Simulation summary

| Compound | System | Method | Total magnetization of the cell [μ_B] | Maximum local spin moment [μ_B] |
|---|---|---|---|---|
| monoclinic strontium orthosilicate | H_O defect (site 3 of 4), 1 of 16 replaced | r2SCAN | 1 | 0.125 |